First-principles data

Within DFT (r2SCAN), a Zn atom (bonded to 3 O; to 4 O without the defect; 2.99 Å from the defect) at an O vacancy holding one H (charge -1; as H on metal; the missing O was bonded to 2 Ga and 1 Zn; nearest metals Ga at 1.7 Å, Ga at 1.8 Å, Zn at 3.1 Å, Zn at 3.3 Å and In at 3.4 Å) in amorphous InGaZnO₄ with a low mass density of 5.24 g cm⁻³ (remark: not checked against measurements; a learned potential made the glass; metals trap two of the electrons, and in HSE06 such forms are almost never as stable as charge +1; without the cell's charged background, about 0.2 eV higher per unit of positive charge; with the core hole its sign may differ) is found to have an initial-state Zn 1s binding-energy shift (relative to its element's mean in the defect-free film) of 0.65 eV and an initial-state Zn 1s binding-energy shift (relative to the same atom without the defect) of 0.76 eV.

A N interstitial complexed with a P atom occupying a Si lattice site in 4H-SiC (4H polytype, charge +1, spin 1/2, on the quasi-cubic site of Si, about C1 symmetry, nucleus: C with 1 N at 1.36 Å, 1 P at 1.73 Å and 1 Si at 1.82 Å, with the most spin) was studied in hybrid DFT (HSE06), where its isotropic ¹³C hyperfine coupling a equals 72.6 MHz, its axial ¹³C hyperfine coupling b (A∥ = a + 2b) equals 65.3 MHz, its net spin on the atom (in its Voronoi cell) equals 0.657 electrons, its net s spin on the atom (in its PAW sphere) equals 0.022 electrons and its net p spin on the atom (in its PAW sphere) equals 0.353 electrons.

a (100)-oriented tetragonal Hf₀.₅Zr₀.₅O₂ film (P42/nmc) sandwiched between short-circuited titanium-terminated TiN(111) electrodes (8 cation planes thick, ordered alloy, clamped to the polar phase's lattice, pseudocubic indices, fourfold axis in the plane along the polar phase's long axis, rock-salt TiN strained to fit the film, abrupt single-domain model) was studied in HSE06 band edges on the r2SCAN+rVV10 line-up (remark: this method missed its lab check), where its electron barrier (mean of both interfaces) equals 1.05 eV and its hole barrier (mean of both interfaces) equals 4.94 eV.

near-interface W_Ga plus H in an a-HfO₂/a-InGa₃Zn₂O₈ stack (5.8 angstroms inside the InGa₃Zn₂O₈ (amorphous) from interface 1) was studied in DFT (r2SCAN) (remark: one site in one model; includes a wider rearrangement of the stack; not checked against measurements), where its passivation reaction energy (negative if exothermic) exchanging atoms with H2 molecules (Fermi level at mid-gap of amorphous InGa3Zn2O8) equals -1.44 eV.

Within transition-state theory on r2SCAN+rVV10 (no better than guessing on published processes), the initial uptake of bis(ethylcyclopentadienyl)ruthenium after the inhibitor C6H6 (100 Pa; a full layer wherever it stays) on bare Ru(0001) vs. amorphous Si₃N₄ (4.3 nm⁻² NH₂, 4.3 nm⁻² NH) (gas-phase precursor at a pressure of 10 Pa) (remark: this method missed its lab check on sticking probabilities; first steps on ideal surfaces, not a film's selectivity; one patch of a glass that a learned potential made; the slab has a lower form; this approach missed its lab check on selectivity; uptake on Ru(0001) is rough; uptake on Si3N4 is rough) is found to have a log10 of the uptake rate on Ru(0001) over that on Si3N4 (150 °C) of 10.4 and a log10 of the uptake rate on Ru(0001) over that on Si3N4 (250 °C) of 8.4.

atomic N adsorbed on bare CoSi2(111), ending in a Si-Co-Si trilayer (0.91 adsorbates per nm²) was studied in r2SCAN+rVV10 in VASP (remark: not checked against measurements; a bond of the surface opens), where its adsorption energy (negative if bound) equals -5.39 eV and its adsorption energy (against half a free N2 molecule) equals -0.61 eV.

Within PBE0-D3(BJ), the gas-phase reaction SiMe2(OMe)2 + H2O → SiMe(OH)(OMe)2 + CH4 is found to have a reaction enthalpy at 298 K of -105.7 kJ/mol and a reaction entropy at 298 K and 1 bar of -4 J/(mol K).

Within transition-state theory on ωB97M-V//PBE0-D3(BJ), the gas-phase reaction SnCl4 + HF → SnFCl3 + HCl (remark: not checked against measurements; the barrier from the reactants' complex may be much higher) is found to have a log10 of the rate per molecule in s⁻¹ under 100 Pa of the co-reactant (200 °C) of -3.3, a log10 of the rate per molecule in s⁻¹ under 100 Pa of the co-reactant (300 °C) of -2.1 and a log10 of the rate per molecule in s⁻¹ under 100 Pa of the co-reactant (400 °C) of -1.3.